## monoclinic ordered Sc<sub>0.5</sub>In<sub>0.5</sub>N [C2/m]
GGA-PBE results
volume: 12.3 Å³/atom